LiCu15B16OSe31 in P1 by r²SCANh -> calculated band-gap energy 2.33 eV
MgZnI4 in Pnma by HSE06 -> calculated band-gap energy 3.54 eV
Sr2Bi3FeO12 in P-1 by HSE06 -> calculated band-gap energy 1.70 eV
CdIn2GeN4 in I-4, start: HSE06 by GW (G0W0@HSE06) -> calculated band-gap energy 1.27 eV
BAs3N in P1 by HSE06 -> calculated band-gap energy 1.66 eV
MnIn14GeTe8Se16 in Cm by HSE06 -> calculated band-gap energy 2.04 eV
Ta3Co16 in R3 by r2SCAN -> calculated band-gap energy 0.00 eV
Hf3TiGe7TcF32 in P1 by HSE06 -> calculated band-gap energy 2.86 eV
AlGe2As in Pmm2 by G0W0 with spin-orbit coupling -> calculated band-gap energy 1.03 eV
NaBC in P-6m2 by HSE06 -> calculated band-gap energy 1.06 eV
SrBeF4 in I41/a by HSE06 -> calculated band-gap energy 10.04 eV
KTlLa4O4Te3 in I4mm by PBEsol (remark: without spin-orbit coupling) -> calculated band-gap energy 0.36 eV